Task: estimate the r2SCAN on PBEsol geometries result for random substitution of aluminum by tantalum in Al<sub>3</sub>Ta intermetallic [I4/mmm, #139] (D0₂₂ structure, 6.2 defects per 100 lattice sites, i.e. 8% of the Al sublattice).
Answer: approximate relative contribution of tantalum to the PDOS at E<sub>F</sub> 90 % and approximate relative contribution of aluminum to the PDOS at E<sub>F</sub> 10 %

Q: What does PBEsol give for antisite mixing between the sublattices of cobalt silicide (CoSi) [P2<sub>1</sub>3, #198] (long-range order parameter 0.50, where 1 is ordered and 0 random, begun with parallel moments) (remark: the lattice partly rebuilt itself on relaxing; a cell changed shape, which a film might not allow; not fully relaxed)?
A: The approximate relative contribution of cobalt to the PDOS at E<sub>F</sub> is 94 % and the approximate relative contribution of silicon to the PDOS at E<sub>F</sub> is 6 %.

Q: What does r2SCAN on PBEsol geometries give for randomly placed interstitial C atoms in CuAl2 [I4/mcm] (2.9 per 100 lattice sites)?
A: The approximate relative contribution of copper to the PDOS at E<sub>F</sub> is 53 %, the approximate relative contribution of aluminum to the PDOS at E<sub>F</sub> is 43 % and the approximate relative contribution of carbon to the PDOS at E<sub>F</sub> is 4 %.

Task: estimate the r2SCAN on PBEsol geometries result for Al<sub>3</sub>Ir in amorphous form (amorphized by a melt-quench cycle) (remark: a learned potential made the glass).
Answer: rough relative contribution of aluminum to the PDOS at the Fermi level 31 % and rough relative contribution of iridium to the PDOS at the Fermi level 69 %